Calculated properties

shandite-type Ni3Sn2S2 (space group R-3m), +1.5% biaxial strain in the (0001) plane / GGA-PBE / density of states within about 0.2 eV of the Fermi level: 0.484 states/eV per atom
rock-salt scandium monoselenide (space group Fm-3m, no. 225) / GGA-PBEsol / density of states within about 0.2 eV of the Fermi level: 0.590 states/eV per atom / mean Fermi velocity: 6.705 10⁵ m/s / shear modulus (Hill average): 44.33 GPa / Young's modulus (Hill average): 114.5 GPa / elastic constant C11: 225.0 GPa / elastic constant C12: 25.15 GPa